Relaxed structures from a DFT study of these cases, among others:
- the reaction Ni(NMe2)* + F* + HNMe2(g) → Ni(NMe2)2* + HF(g) at a top Ni atom (originally bonded to 5 F) on NiF2(110)
- the reaction Ni(NMe2)2* → Ni vacancy + Ni(NMe2)2(g) at a top Ni atom (originally bonded to 5 F) on NiF2(110)
- the reaction Ni* + 2 F* → Ni vacancy + NiF2(g) at a top Ni atom (originally bonded to 5 F) on NiF2(110)
- the reaction Ni* + 2 F* + 2 HNMe2(g) → Ni vacancy + Ni(NMe2)2(g) + 2 HF(g) at a top Ni atom (originally bonded to 5 F) on NiF2(110)
- the vacancy left by removing a top Ni atom (originally bonded to 5 F) and 2 F on NiF2(110)
- the etch reaction NiF2(s) + 2 HNMe2(g) → Ni(NMe2)2(g) + 2 HF(g) of bulk NiF2 (P42/mnm)
- the reaction Ni(NMe2)* + F* + Ga(NMe2)3(g) → Ni(NMe2)2* + GaF(NMe2)2(g) at a top Ni atom (originally bonded to 5 F) on NiF2(110)
- the reaction Ni* + 2 F* + 2 Ga(NMe2)3(g) → Ni vacancy + Ni(NMe2)2(g) + 2 GaF(NMe2)2(g) at a top Ni atom (originally bonded to 5 F) on NiF2(110)

They can include metastable forms and reference structures, such as a clean host or a free molecule. Learned potentials proposed many of the starting structures, and made any amorphous part.

A slab (C4F70H12N2Ni36), relaxed in r2SCAN+rVV10 with the first 30 atoms held:
124
Lattice="11.2599 0 0 -3.6543 10.6504 0 0 0 30" pbc="T T F"
F 0.008 0.012 6.001
F 8.783 1.787 6
F 6.296 3.562 6.001
F 3.811 5.337 6.001
F 1.325 7.111 6
F -1.161 8.887 6.001
F 2.423 0.765 7.205
Ni 10.013 0.883 7.187
F 6.344 1 7.158
F -0.063 2.54 7.206
Ni 7.528 2.658 7.186
F 3.859 2.776 7.16
F 8.711 4.315 7.204
Ni 5.042 4.434 7.188
F 1.372 4.551 7.16
F 6.225 6.09 7.204
Ni 2.556 6.208 7.188
F -1.113 6.326 7.159
F 3.739 7.865 7.205
Ni 0.071 7.983 7.187
F 7.661 8.101 7.16
F 1.253 9.64 7.204
Ni -2.415 9.759 7.188
F 5.175 9.876 7.16
Ni 4.384 0.884 7.308
Ni 1.899 2.659 7.31
Ni -0.588 4.435 7.309
Ni 8.187 6.209 7.308
Ni 5.702 7.985 7.309
Ni 3.214 9.76 7.309
F 8.765 1.771 8.547
F 6.287 3.545 8.548
F 3.802 5.33 8.54
F -1.167 8.868 8.544
F 1.315 7.1 8.579
F 7.598 10.639 8.552
F 4.365 0.852 9.245
F 1.875 2.673 9.248
F -0.612 4.442 9.24
F 3.191 9.723 9.246
F 8.197 6.187 9.268
F 5.697 7.934 9.254
F 1.969 0.178 10.539
F 6.762 1.567 10.492
Ni 3.12 1.775 10.509
Ni 8.77 1.755 10.512
F 4.291 3.355 10.467
Ni 6.284 3.518 10.511
F 1.809 5.16 10.534
Ni 3.799 5.298 10.49
F 8.072 8.692 10.496
Ni 4.456 8.844 10.512
Ni -1.198 8.878 10.499
F 5.575 10.449 10.47
Ni 1.959 10.629 10.52
Ni 7.573 10.631 10.531
F -0.505 1.916 10.553
Ni 0.607 3.566 10.58
F 8.264 3.689 10.597
Ni -1.815 5.306 10.633
F 5.801 5.464 10.573
F -0.684 6.951 10.57
Ni 1.296 7.075 10.568
Ni 6.967 7.064 10.57
F 3.301 7.25 10.599
F 0.821 9.029 10.604
F 4.389 0.885 11.815
F 1.972 2.713 11.8
F -0.564 4.453 11.804
F 5.685 8.004 11.828
F 3.218 9.752 11.814
F 8.202 6.263 11.89
F 8.687 1.586 12.506
F 6.192 3.365 12.513
F 3.807 5.218 12.472
F -1.254 8.968 12.473
F 7.462 10.525 12.523
F 1.316 7.074 12.663
Ni 4.312 0.849 13.737
F -0.017 2.332 13.659
Ni 1.828 2.701 13.728
F 6.169 6.036 13.712
Ni -0.107 8.025 13.736
Ni 3.178 9.69 13.726
F 2.371 0.763 13.831
Ni 7.532 2.533 13.755
F 8.548 4.223 13.771
Ni 5.054 4.382 13.822
Ni 2.618 6.044 13.787
Ni 5.681 7.931 13.756
Ni 9.98 0.895 13.907
Ni 8.226 6.208 13.94
F -1.108 6.457 13.936
F 3.662 7.787 13.899
F 1.215 9.568 13.881
Ni -2.509 9.795 13.878
F 6.308 0.937 13.952
F 3.876 2.747 13.983
F 7.599 8.148 13.959
F 5.106 9.832 14.024
F 1.508 4.542 14.122
F -1.144 8.994 15.042
F 6.326 3.518 15.132
F 3.908 5.366 15.056
F 7.535 10.642 15.153
H -0.809 3.451 15.345
N 8.887 1.999 15.386
Ni 8.171 3.99 15.702
H 7.422 0.596 15.98
C 10.015 2.717 16.029
N 8.083 5.89 15.961
H 5.972 5.998 16.108
H -0.442 2.026 16.315
H -1.095 5.981 16.296
C 8.322 1.068 16.374
H 6.837 7.532 16.42
H 9.048 0.29 16.634
C 6.863 6.438 16.555
H -1.948 7.489 16.615
C -2.016 6.399 16.705
H 9.702 3.199 16.987
H 8.037 1.587 17.302
H 6.826 6.255 17.638
H -2.088 6.143 17.771

A slab (C4F70H12N2Ni36), relaxed in r2SCAN+rVV10 with the first 30 atoms held:
124
Lattice="11.2599 0 0 -3.6543 10.6504 0 0 0 30" pbc="T T F"
F 0.008 0.012 6.001
F 8.783 1.787 6
F 6.296 3.562 6.001
F 3.811 5.337 6.001
F 1.325 7.111 6
F -1.161 8.887 6.001
F 2.423 0.765 7.205
Ni 10.013 0.883 7.187
F 6.344 1 7.158
F -0.063 2.54 7.206
Ni 7.528 2.658 7.186
F 3.859 2.776 7.16
F 8.711 4.315 7.204
Ni 5.042 4.434 7.188
F 1.372 4.551 7.16
F 6.225 6.09 7.204
Ni 2.556 6.208 7.188
F -1.113 6.326 7.159
F 3.739 7.865 7.205
Ni 0.071 7.983 7.187
F 7.661 8.101 7.16
F 1.253 9.64 7.204
Ni -2.415 9.759 7.188
F 5.175 9.876 7.16
Ni 4.384 0.884 7.308
Ni 1.899 2.659 7.31
Ni -0.588 4.435 7.309
Ni 8.187 6.209 7.308
Ni 5.702 7.985 7.309
Ni 3.214 9.76 7.309
F 0.019 0.02 8.51
F 8.776 1.788 8.521
F 6.271 3.534 8.544
F 3.784 5.295 8.544
F 1.295 7.071 8.532
F -1.168 8.872 8.55
F 5.735 7.979 9.247
F 3.188 9.767 9.249
F 4.326 0.896 9.278
F 1.871 2.64 9.286
F -0.584 4.424 9.268
F 8.244 6.197 9.269
F 5.572 10.491 10.395
Ni 7.57 10.622 10.429
F 6.726 1.605 10.475
Ni 8.729 1.79 10.455
Ni 6.244 3.549 10.509
Ni 3.82 5.328 10.513
F 5.824 5.498 10.504
Ni 1.355 7.084 10.48
Ni 6.991 7.085 10.549
F 3.36 7.277 10.453
F 8.114 8.7 10.462
Ni -1.156 8.838 10.506
Ni 4.478 8.875 10.504
F 0.832 9.049 10.522
Ni 5.596 0.011 10.55
F 1.966 0.14 10.64
Ni 3.082 1.782 10.626
F -0.526 1.902 10.581
F 4.239 3.372 10.551
Ni 0.64 3.54 10.631
F 8.237 3.721 10.56
F 1.829 5.14 10.551
F -0.635 6.912 10.576
Ni -1.8 5.296 10.665
F 5.771 8.073 11.833
F 3.291 9.82 11.807
F 4.349 0.875 11.906
F -0.623 4.298 11.867
F 8.231 6.359 11.891
F 1.797 2.538 11.983
F 8.588 1.663 12.421
F 1.568 7.279 12.41
F 7.361 10.436 12.377
F 6.126 3.473 12.489
F 3.999 5.454 12.478
F -1.138 8.86 12.528
F 1.612 4.813 13.504
Ni -2.344 10.054 13.528
Ni 10.019 1.051 13.558
F 8.573 4.361 13.555
F -0.866 6.418 13.72
Ni 0.271 7.979 13.677
Ni 3.362 9.835 13.74
Ni 7.487 2.751 13.757
Ni 2.743 6.337 13.789
Ni 5.927 8.096 13.772
F 1.418 9.643 13.785
Ni 4.386 0.866 13.868
Ni 5.041 4.478 13.869
F 3.966 7.986 13.903
F 6.427 1.045 13.963
Ni 1.542 3.01 14.038
F 6.359 6.21 13.962
Ni 8.413 6.288 13.958
F 3.587 2.647 14.081
F 7.871 8.423 14.109
F 5.347 10.056 14.066
F 0.589 1.12 14.259
F -0.813 10.561 14.549
F 9.168 2.268 14.817
Ni -1.099 4.366 14.854
F 6.192 3.45 15.024
F 1.512 7.332 14.975
F 3.913 5.446 15.067
N 0.519 3.574 15.688
H 1.438 5.481 15.84
N 9.028 5.729 15.803
H -0.637 7.12 15.944
H -0.429 1.74 16.231
H 7.462 4.379 16.234
C 1.29 4.587 16.43
C -1.491 6.765 16.519
C 0.201 2.51 16.657
H 2.271 4.195 16.721
C 8.038 5.164 16.715
H -2.146 7.616 16.753
H 1.125 2.047 17.025
H 7.333 5.937 17.051
H 0.751 4.864 17.345
H -0.321 2.938 17.522
H -1.105 6.383 17.473
H 8.526 4.758 17.612

A slab (C4F70H12N2Ni36), relaxed in r2SCAN+rVV10 with the first 30 atoms held:
124
Lattice="11.2599 0 0 -3.6543 10.6504 0 0 0 30" pbc="T T F"
F 0.008 0.012 6.001
F 8.783 1.787 6
F 6.296 3.562 6.001
F 3.811 5.337 6.001
F 1.325 7.111 6
F -1.161 8.887 6.001
F 2.423 0.765 7.205
Ni 10.013 0.883 7.187
F 6.344 1 7.158
F -0.063 2.54 7.206
Ni 7.528 2.658 7.186
F 3.859 2.776 7.16
F 8.711 4.315 7.204
Ni 5.042 4.434 7.188
F 1.372 4.551 7.16
F 6.225 6.09 7.204
Ni 2.556 6.208 7.188
F -1.113 6.326 7.159
F 3.739 7.865 7.205
Ni 0.071 7.983 7.187
F 7.661 8.101 7.16
F 1.253 9.64 7.204
Ni -2.415 9.759 7.188
F 5.175 9.876 7.16
Ni 4.384 0.884 7.308
Ni 1.899 2.659 7.31
Ni -0.588 4.435 7.309
Ni 8.187 6.209 7.308
Ni 5.702 7.985 7.309
Ni 3.214 9.76 7.309
F 8.766 1.771 8.547
F 6.289 3.545 8.548
F 3.805 5.328 8.54
F -1.167 8.868 8.544
F 1.316 7.099 8.58
F 7.598 10.639 8.552
F 4.368 0.852 9.245
F 1.878 2.672 9.248
F -0.61 4.441 9.239
F 3.193 9.723 9.245
F 8.198 6.187 9.268
F 5.699 7.933 9.254
F 1.97 0.178 10.538
F 6.764 1.567 10.491
Ni 3.122 1.774 10.509
Ni 8.772 1.755 10.512
F 4.293 3.354 10.467
Ni 6.287 3.517 10.512
F 1.811 5.159 10.534
Ni 3.802 5.296 10.489
F 8.073 8.693 10.495
Ni 4.458 8.843 10.511
Ni -1.196 8.878 10.499
F 5.577 10.449 10.469
Ni 1.961 10.628 10.52
Ni 7.574 10.631 10.531
F -0.503 1.915 10.553
Ni 0.609 3.567 10.58
F 8.266 3.689 10.599
Ni -1.813 5.307 10.633
F 5.804 5.463 10.574
F -0.683 6.951 10.569
Ni 1.297 7.074 10.568
Ni 6.969 7.063 10.571
F 3.303 7.249 10.598
F 0.823 9.028 10.602
F 4.391 0.885 11.816
F 1.974 2.712 11.799
F -0.562 4.452 11.804
F 5.688 8.001 11.828
F 3.219 9.751 11.813
F 8.203 6.264 11.891
F 8.687 1.587 12.504
F 6.194 3.362 12.514
F 3.809 5.218 12.471
F -1.252 8.969 12.473
F 7.465 10.526 12.522
F 1.318 7.075 12.662
Ni 4.314 0.849 13.738
F -0.014 2.333 13.656
Ni 1.83 2.7 13.726
F 6.169 6.036 13.712
Ni -0.105 8.025 13.736
Ni 3.179 9.69 13.726
F 2.373 0.764 13.83
Ni 7.534 2.533 13.757
F 8.551 4.225 13.774
Ni 5.055 4.382 13.822
Ni 2.619 6.044 13.787
Ni 5.681 7.931 13.756
Ni 9.982 0.897 13.905
Ni 8.227 6.209 13.941
F -1.108 6.458 13.937
F 3.665 7.788 13.898
F 1.217 9.566 13.882
Ni -2.507 9.796 13.878
F 6.309 0.936 13.953
F 3.877 2.748 13.982
F 7.599 8.15 13.959
F 5.107 9.832 14.023
F 1.509 4.542 14.118
F -1.142 8.995 15.042
F 6.325 3.516 15.132
F 3.907 5.366 15.056
F 7.537 10.643 15.152
H -0.811 3.458 15.332
N 8.89 2 15.382
Ni 8.168 3.993 15.702
H 7.436 0.589 15.981
C 10.016 2.725 16.02
N 8.081 5.893 15.962
H 5.97 6 16.108
H -0.438 2.037 16.306
H -1.098 5.985 16.3
C 8.331 1.071 16.374
H 6.833 7.534 16.42
H 9.064 0.3 16.639
C 6.861 6.441 16.556
H -1.95 7.493 16.614
C -2.019 6.404 16.706
H 9.705 3.209 16.977
H 8.039 1.593 17.297
H 6.823 6.258 17.638
H -2.092 6.15 17.773

A slab (C4F70H12N2Ni36), relaxed in r2SCAN+rVV10 with the first 30 atoms held:
124
Lattice="11.2599 0 0 -3.6543 10.6504 0 0 0 30" pbc="T T F"
F 0.008 0.012 6.001
F 8.783 1.787 6
F 6.296 3.562 6.001
F 3.811 5.337 6.001
F 1.325 7.111 6
F -1.161 8.887 6.001
F 2.423 0.765 7.205
Ni 10.013 0.883 7.187
F 6.344 1 7.158
F -0.063 2.54 7.206
Ni 7.528 2.658 7.186
F 3.859 2.776 7.16
F 8.711 4.315 7.204
Ni 5.042 4.434 7.188
F 1.372 4.551 7.16
F 6.225 6.09 7.204
Ni 2.556 6.208 7.188
F -1.113 6.326 7.159
F 3.739 7.865 7.205
Ni 0.071 7.983 7.187
F 7.661 8.101 7.16
F 1.253 9.64 7.204
Ni -2.415 9.759 7.188
F 5.175 9.876 7.16
Ni 4.384 0.884 7.308
Ni 1.899 2.659 7.31
Ni -0.588 4.435 7.309
Ni 8.187 6.209 7.308
Ni 5.702 7.985 7.309
Ni 3.214 9.76 7.309
F 8.744 1.733 8.543
F 6.255 3.501 8.548
F 3.772 5.281 8.538
F 1.287 7.07 8.531
F 7.578 10.599 8.542
F -1.196 8.848 8.56
F -0.522 4.518 9.242
F 4.406 0.971 9.258
F 1.944 2.736 9.265
F 8.278 6.282 9.258
F 5.784 8.067 9.25
F 3.256 9.841 9.251
F -0.465 1.97 10.412
F 8.301 3.744 10.436
F 5.842 5.526 10.391
F 3.362 7.317 10.383
F 0.839 9.105 10.443
Ni 0.014 0.048 10.489
Ni 5.634 0.053 10.53
F 2.009 0.206 10.472
Ni 8.801 1.821 10.503
Ni 6.315 3.589 10.517
Ni 3.85 5.368 10.498
Ni 1.36 7.147 10.475
Ni 7.002 7.108 10.544
Ni -1.148 8.92 10.525
Ni 4.492 8.907 10.52
F 6.791 1.633 10.61
Ni 3.134 1.83 10.574
F 4.308 3.415 10.634
Ni 0.677 3.599 10.589
F 1.855 5.214 10.592
Ni -1.773 5.332 10.611
F -0.638 6.996 10.605
F 5.625 10.509 10.603
F 8.123 8.751 10.672
F 4.339 0.858 11.85
F -0.615 4.329 11.8
F 5.687 7.947 11.814
F 3.186 9.744 11.813
F 1.87 2.602 11.917
F 8.127 6.153 11.851
F 1.609 7.446 12.424
F 0.049 0.25 12.483
F 8.839 1.837 12.491
F 6.383 3.682 12.499
F 4.057 5.555 12.463
F -1.041 9.17 12.595
F -0.897 6.558 13.248
F 1.505 4.842 13.34
F 6.308 1.092 13.74
Ni 2.71 6.324 13.728
Ni 5.825 7.978 13.739
Ni 0.224 8.056 13.652
Ni 3.233 9.858 13.738
F 5.224 9.874 13.67
Ni 9.918 0.86 13.806
Ni 4.332 1.04 13.775
Ni 7.593 2.756 13.832
F 7.806 8.227 13.762
Ni -2.458 9.942 13.755
F 3.822 2.931 13.886
Ni 1.783 3.017 13.914
F 8.935 4.223 13.913
Ni 5.16 4.537 13.86
Ni 8.476 6.168 13.853
F 3.807 7.987 14.049
F 2.392 0.855 14.12
F 6.399 6.154 14.053
F 1.243 9.731 14.101
Ni -0.254 5.181 14.633
F 1.155 6.879 14.914
F 8.592 1.537 15.013
F 3.903 5.473 14.999
F 7.519 10.624 14.999
F 6.311 3.54 15.061
H -1.165 8.15 15.229
N 0.768 3.67 15.531
H 10.338 2.401 15.551
N -1.794 6.152 15.6
C -1.481 7.486 16.072
C -0.101 2.702 16.197
H 2.365 4.933 16.151
H 8.53 4.417 16.32
H 0.444 1.809 16.519
H -2.355 7.984 16.515
C 1.67 4.21 16.562
C 8.798 5.412 16.671
H -0.654 7.511 16.791
H 2.253 3.403 17.026
H 7.874 5.916 16.988
H -0.561 3.156 17.085
H 1.08 4.687 17.356
H -1.814 5.318 17.554

A slab (C4F70H12N2Ni36), relaxed in r2SCAN+rVV10 with the first 30 atoms held:
124
Lattice="11.2599 0 0 -3.6543 10.6504 0 0 0 30" pbc="T T F"
F 0.008 0.012 6.001
F 8.783 1.787 6
F 6.296 3.562 6.001
F 3.811 5.337 6.001
F 1.325 7.111 6
F -1.161 8.887 6.001
F 2.423 0.765 7.205
Ni 10.013 0.883 7.187
F 6.344 1 7.158
F -0.063 2.54 7.206
Ni 7.528 2.658 7.186
F 3.859 2.776 7.16
F 8.711 4.315 7.204
Ni 5.042 4.434 7.188
F 1.372 4.551 7.16
F 6.225 6.09 7.204
Ni 2.556 6.208 7.188
F -1.113 6.326 7.159
F 3.739 7.865 7.205
Ni 0.071 7.983 7.187
F 7.661 8.101 7.16
F 1.253 9.64 7.204
Ni -2.415 9.759 7.188
F 5.175 9.876 7.16
Ni 4.384 0.884 7.308
Ni 1.899 2.659 7.31
Ni -0.588 4.435 7.309
Ni 8.187 6.209 7.308
Ni 5.702 7.985 7.309
Ni 3.214 9.76 7.309
F 1.309 7.085 8.542
F -1.18 8.862 8.543
F 7.586 10.63 8.538
F 8.76 1.757 8.573
F 6.275 3.534 8.555
F 3.801 5.31 8.555
F 4.404 0.927 9.245
F -0.596 4.458 9.24
F 3.232 9.778 9.243
F 1.897 2.7 9.253
F 8.198 6.189 9.268
F 5.729 7.977 9.253
Ni 5.635 0.005 10.518
F 1.998 0.192 10.489
Ni 3.129 1.801 10.522
F -0.486 1.926 10.547
Ni 6.307 3.54 10.514
F 1.813 5.177 10.544
Ni 3.79 5.333 10.516
F -0.682 6.957 10.544
Ni 1.301 7.109 10.504
F 3.319 7.277 10.513
F 8.096 8.695 10.528
Ni -1.167 8.887 10.512
Ni 4.469 8.872 10.51
F 0.839 9.067 10.484
Ni -3.651 10.639 10.491
F 6.794 1.59 10.564
Ni 8.793 1.778 10.562
F 4.298 3.393 10.578
Ni 0.619 3.583 10.576
F 8.287 3.697 10.568
Ni -1.801 5.317 10.64
F 5.787 5.483 10.586
Ni 6.976 7.072 10.57
F 5.601 10.478 10.556
F 4.39 0.893 11.798
F 1.938 2.705 11.829
F -0.562 4.431 11.814
F 5.676 7.999 11.814
F 3.221 9.749 11.821
F 8.148 6.185 11.889
F 6.317 3.453 12.513
F 1.349 7.205 12.481
F -1.125 8.979 12.484
F 7.61 10.594 12.463
F 8.779 1.705 12.639
F 3.728 5.353 12.565
Ni 5.059 4.414 13.645
Ni 4.349 0.866 13.718
Ni 5.714 8.016 13.738
Ni 3.194 9.729 13.747
F 2.411 0.785 13.85
Ni 10.15 0.856 13.791
Ni 1.88 2.715 13.769
F 6.065 6.093 13.809
Ni 2.4 6.262 13.811
F -1.133 6.492 13.796
F 7.635 8.173 13.783
Ni -2.389 9.757 13.831
F 6.329 0.986 13.887
F 0.015 2.403 13.886
Ni 7.539 2.57 13.946
F 3.928 2.794 13.868
Ni 8.24 6.243 13.939
F 3.736 7.831 13.941
Ni 0.016 8.004 13.867
F 1.25 9.643 13.888
F 5.154 9.931 13.971
F 8.553 4.247 14.063
F 1.893 4.521 14.385
F 6.087 3.746 15.131
F 1.339 7.184 15.083
F -1.138 9.002 15.092
F 7.585 10.558 15.058
H 10.21 2.68 15.791
N 8.133 2.302 15.883
Ni 7.861 4.236 15.945
N 8.073 6.133 15.958
H 6.081 6.802 16.121
H 9.799 1.008 16.238
H -1.124 5.71 16.183
C 9.503 2.061 16.346
H 7.419 0.376 16.414
H 6.186 1.661 16.383
H 7.324 8.069 16.364
C 7.069 7.016 16.545
H -1.551 7.384 16.485
C 7.224 1.439 16.631
C -1.889 6.353 16.627
H 9.6 2.292 17.417
H 6.989 6.881 17.632
H 7.356 1.566 17.714
H -1.96 6.154 17.706

A slab (C4F70H12N2Ni36), relaxed in r2SCAN+rVV10 with the first 30 atoms held:
124
Lattice="11.2599 0 0 -3.6543 10.6504 0 0 0 30" pbc="T T F"
F 0.008 0.012 6.001
F 8.783 1.787 6
F 6.296 3.562 6.001
F 3.811 5.337 6.001
F 1.325 7.111 6
F -1.161 8.887 6.001
F 2.423 0.765 7.205
Ni 10.013 0.883 7.187
F 6.344 1 7.158
F -0.063 2.54 7.206
Ni 7.528 2.658 7.186
F 3.859 2.776 7.16
F 8.711 4.315 7.204
Ni 5.042 4.434 7.188
F 1.372 4.551 7.16
F 6.225 6.09 7.204
Ni 2.556 6.208 7.188
F -1.113 6.326 7.159
F 3.739 7.865 7.205
Ni 0.071 7.983 7.187
F 7.661 8.101 7.16
F 1.253 9.64 7.204
Ni -2.415 9.759 7.188
F 5.175 9.876 7.16
Ni 4.384 0.884 7.308
Ni 1.899 2.659 7.31
Ni -0.588 4.435 7.309
Ni 8.187 6.209 7.308
Ni 5.702 7.985 7.309
Ni 3.214 9.76 7.309
F 1.309 7.085 8.542
F -1.18 8.862 8.544
F 7.585 10.629 8.538
F 8.76 1.757 8.571
F 6.274 3.534 8.555
F 3.802 5.311 8.555
F 4.404 0.927 9.245
F -0.595 4.459 9.24
F 3.233 9.778 9.244
F 1.897 2.701 9.253
F 8.198 6.19 9.268
F 5.728 7.977 9.253
Ni 5.635 0.005 10.517
F 1.999 0.193 10.488
Ni 3.129 1.802 10.522
F -0.486 1.926 10.544
Ni 6.307 3.54 10.514
F 1.814 5.178 10.545
Ni 3.79 5.333 10.517
F -0.682 6.957 10.544
Ni 1.301 7.11 10.505
F 3.319 7.277 10.514
F 8.096 8.695 10.529
Ni -1.168 8.887 10.513
Ni 4.469 8.872 10.51
F 0.84 9.067 10.484
Ni -3.651 10.639 10.491
F 6.794 1.59 10.562
Ni 8.793 1.778 10.56
F 4.299 3.393 10.579
Ni 0.62 3.583 10.576
F 8.287 3.698 10.565
Ni -1.801 5.317 10.64
F 5.787 5.483 10.587
Ni 6.976 7.072 10.57
F 5.601 10.478 10.555
F 4.391 0.892 11.798
F 1.937 2.705 11.829
F -0.562 4.431 11.814
F 5.676 8 11.815
F 3.222 9.749 11.821
F 8.149 6.186 11.889
F 6.319 3.45 12.513
F 1.35 7.207 12.482
F -1.126 8.98 12.485
F 7.611 10.594 12.463
F 8.78 1.706 12.634
F 3.729 5.354 12.566
Ni 5.062 4.413 13.645
Ni 4.35 0.868 13.718
Ni 5.714 8.016 13.739
Ni 3.194 9.729 13.747
Ni 10.146 0.857 13.788
Ni 1.878 2.716 13.769
F 6.066 6.092 13.81
Ni 2.4 6.262 13.812
F -1.132 6.493 13.796
F 7.635 8.173 13.784
Ni -2.39 9.759 13.832
F 2.411 0.787 13.852
F 6.332 0.987 13.889
F 0.013 2.403 13.882
Ni 7.544 2.568 13.946
F 3.928 2.796 13.869
Ni 8.241 6.244 13.938
F 3.736 7.831 13.941
Ni 0.016 8.006 13.867
F 1.25 9.644 13.889
F 5.154 9.932 13.969
F 8.553 4.249 14.06
F 1.888 4.522 14.383
F 6.091 3.741 15.131
F 1.339 7.185 15.083
F -1.139 9.003 15.092
F 7.582 10.559 15.057
H 10.217 2.721 15.792
N 8.148 2.303 15.88
Ni 7.862 4.235 15.944
N 8.074 6.132 15.957
H 6.085 6.808 16.118
H 9.842 1.045 16.247
H -1.124 5.704 16.184
C 9.522 2.09 16.349
H 7.461 0.369 16.42
H 6.211 1.636 16.382
H 7.332 8.07 16.366
C 7.072 7.017 16.544
H -1.546 7.38 16.482
C 7.251 1.429 16.631
C -1.887 6.35 16.626
H 9.608 2.33 17.419
H 6.99 6.881 17.631
H 7.38 1.565 17.713
H -1.959 6.155 17.706

A slab (C4F70H12N2Ni36), relaxed in r2SCAN+rVV10 with the first 30 atoms held:
124
Lattice="11.2599 0 0 -3.6543 10.6504 0 0 0 30" pbc="T T F"
F 0.008 0.012 6.001
F 8.783 1.787 6
F 6.296 3.562 6.001
F 3.811 5.337 6.001
F 1.325 7.111 6
F -1.161 8.887 6.001
F 2.423 0.765 7.205
Ni 10.013 0.883 7.187
F 6.344 1 7.158
F -0.063 2.54 7.206
Ni 7.528 2.658 7.186
F 3.859 2.776 7.16
F 8.711 4.315 7.204
Ni 5.042 4.434 7.188
F 1.372 4.551 7.16
F 6.225 6.09 7.204
Ni 2.556 6.208 7.188
F -1.113 6.326 7.159
F 3.739 7.865 7.205
Ni 0.071 7.983 7.187
F 7.661 8.101 7.16
F 1.253 9.64 7.204
Ni -2.415 9.759 7.188
F 5.175 9.876 7.16
Ni 4.384 0.884 7.308
Ni 1.899 2.659 7.31
Ni -0.588 4.435 7.309
Ni 8.187 6.209 7.308
Ni 5.702 7.985 7.309
Ni 3.214 9.76 7.309
F 8.776 1.77 8.546
F 6.28 3.55 8.543
F 1.324 7.097 8.548
F -1.168 8.883 8.549
F 11.258 0.001 8.552
F 3.806 5.327 8.572
F -0.582 4.4 9.242
F 8.18 6.163 9.248
F 5.668 7.944 9.246
F 3.189 9.717 9.245
F 4.345 0.879 9.252
F 1.871 2.651 9.269
F 6.767 1.559 10.442
Ni 8.764 1.756 10.51
F 4.276 3.369 10.522
Ni 6.279 3.503 10.499
F -0.7 6.924 10.468
Ni 1.283 7.08 10.51
Ni 6.945 7.071 10.506
F 8.064 8.687 10.463
Ni -1.196 8.85 10.519
Ni 4.443 8.851 10.522
F 5.58 10.448 10.483
Ni 1.95 10.634 10.511
Ni 7.583 10.625 10.519
F 1.973 0.153 10.601
Ni 3.103 1.778 10.568
F -0.505 1.904 10.612
Ni 0.634 3.552 10.63
F 8.261 3.684 10.554
F 1.822 5.154 10.554
Ni -1.803 5.278 10.585
Ni 3.796 5.304 10.55
F 5.796 5.46 10.611
F 3.305 7.251 10.61
F 0.806 9.041 10.554
F 4.433 0.911 11.819
F -0.573 4.462 11.808
F 8.187 6.287 11.802
F 5.705 7.989 11.814
F 3.22 9.767 11.823
F 1.953 2.695 11.888
F 8.639 1.612 12.505
F 6.212 3.305 12.475
F 1.233 7.128 12.486
F -1.264 8.77 12.51
F 7.463 10.465 12.521
F 3.838 5.287 12.627
F 8.422 4.285 13.586
F 2.413 0.67 13.672
Ni 4.361 0.832 13.745
Ni 2.405 6.216 13.741
Ni 8.212 6.152 13.73
Ni 5.69 7.937 13.731
Ni 3.141 9.671 13.742
Ni 9.917 0.836 13.763
F -0.058 2.339 13.774
Ni 5.149 4.3 13.751
F 1.196 9.579 13.813
Ni -2.434 9.71 13.823
Ni 1.917 2.638 13.927
Ni 7.563 2.598 13.898
F 6.136 6.031 13.905
F 3.719 7.773 13.866
Ni -0.039 7.921 13.917
F 3.954 2.745 13.967
F 1.639 4.539 14.028
F 7.608 8.087 14.008
F 5.111 9.834 13.988
F 6.348 0.912 14.061
F -1.236 6.416 14.133
F 11.241 0.02 15.128
F 6.273 3.517 15.096
H 9.838 3.939 15.144
F 1.372 7.148 15.06
F -1.178 8.997 15.102
N 8.983 1.992 15.345
Ni -0.134 1.909 15.711
C 9.384 3.301 15.902
H 8.103 0.207 16.046
N 1.715 2.395 15.956
H 2.406 0.39 16.084
H 3.653 1.643 16.338
H 8.528 3.833 16.336
H 1.255 4.43 16.317
C 8.312 1.216 16.398
C 2.598 1.371 16.517
H 2.953 4.003 16.553
H 7.37 1.691 16.694
C 1.919 3.65 16.686
H 10.083 3.193 16.786
H 8.941 1.126 17.298
H 2.483 1.294 17.607
H 1.762 3.512 17.765
